First-principles data

Q: What does AM05 give for monoclinic Nb6C5 [No. 12] ((001) plane strained biaxially by -1.2%)?
A: The N(E) within ~0.4 eV of E_F is 0.333 states/eV per atom.

Q: What does vdW-DF-cx give for TaW2SnSe3S5 [No. 156] ((0001)-plane biaxial strain: +2.4%, cell clamped out of plane) (remark: doubtful: the result may owe much to the strain of another method's geometry)?
A: The N(E) within ~0.4 eV of E_F is 0.314 states/eV per atom.

Q: What does DFT-PBE give for Ta3Fe3S8 [R-3m]?
A: The N(E) within ~0.4 eV of E_F is 0.809 states/eV per atom, the spin polarisation of the electronic states near the Fermi level is -45.45 % and the largest atomic spin magnetic moment is 2.549 Bohr magnetons.

Q: What does DFT-PBE give for Pd6Ge2Si [No. 189] (P-62m site ordering, fraction of unlike pairs = 42%)?
A: The N(E) within ~0.4 eV of E_F is 0.234 states/eV per atom and the configurational energy relative to the ordered P-62m structure containing 50% unlike pairs is 30.65 meV per atom.

Task: estimate the DFT-r2SCAN result for Mn3PtZn4 [Cmmm] (spins ferromagnetic).
Answer: N(E) within ~0.4 eV of E_F 0.487 states/eV per atom, spin polarisation of the electronic states near the Fermi level -37.70 % and largest atomic spin magnetic moment 3.810 Bohr magnetons

Task: estimate the DFT-PBE result for Mo3WSi8 [Immm] (+1.5% biaxial strain in the (010) plane).
Answer: N(E) within ~0.4 eV of E_F 0.125 states/eV per atom, E(ε) − E(0) 8.549 meV per atom and average in-plane normal stress (+ tensile, − compressive) 6.751 GPa

Task: estimate the DFT-PBEsol result for LaRu4As12 [Im-3] (on the lattice of LaRu4P12).
Answer: N(E) within ~0.4 eV of E_F 0.185 states/eV per atom

Q: What does AM05 give for RuRh2Ni3Al6 [No. 25]?
A: The N(E) within ~0.4 eV of E_F is 0.420 states/eV per atom.

Task: estimate the PBE+D3(BJ) result for ordered SnS0.25Se1.75 [No. 156].
Answer: N(E) within ~0.4 eV of E_F 0.386 states/eV per atom

Task: estimate the DFT-PBEsol result for ordered Zr0.5Ti0.5N [No. 12].
Answer: N(E) within ~0.4 eV of E_F 0.398 states/eV per atom

Task: estimate the vdW-DF result for Au6AsPO8 [No. 195] (remark: doubtful).
Answer: N(E) within ~0.4 eV of E_F 0.279 states/eV per atom

Task: estimate the DFT-PBEsol result for HfTi7Si8 [Pm] (-4.5% biaxial strain in the (001) plane, other dimensions held).
Answer: N(E) within ~0.4 eV of E_F 0.355 states/eV per atom, E(ε) − E(0) 83.75 meV per atom and average in-plane normal stress (+ tensile, − compressive) -21.25 GPa